DFT results

r²SCAN ΔSCF on r²SCAN+rVV10 geometries run on H_fcc/Ru(0001) at θ_H = 1, surface Ru atom (bonded to 2 H and 9 Ru, and to N of the adsorbate; 0.1 Å above the adsorbate-free surface's top heavy atom; one of 2 alike) beside reacted NH (turned into NH2 (with H from the slab, on Ru)), coverage 0.99 per nm² (remark: other products may be lower) finished: core-level Ru 3d5/2 binding energy (from the Fermi level, calibrated to one measured line) = 280.04 eV, core-level Ru 3d5/2 binding-energy shift (relative to the substrate's own line) = 0.05 eV, initial-state part of the Ru 3d5/2 shift (relative to the substrate's own line) = 0.05 eV, final-state (screening) part of the Ru 3d5/2 shift (relative to the substrate's own line) = 0.00 eV
RPBE ΔSCF on r²SCAN+rVV10 geometries run on bare RuAl(110), surface Ru atom (bonded to 6 Al and 4 Ru, and to C and Si of the adsorbate; 0.3 Å above the adsorbate-free surface's top heavy atom) beside reacted SiMe3(NHSiMe3) (split into C5H16NSi2 (on Ru) and CH3 (on Ru)), coverage 1.00 per nm² (remark: its lab check passed, but had no case like this; its calibration, in a metal, may not carry over; other products may be lower) finished: core-level Ru 3d5/2 binding energy (from the Fermi level, calibrated to one measured line) = 279.09 eV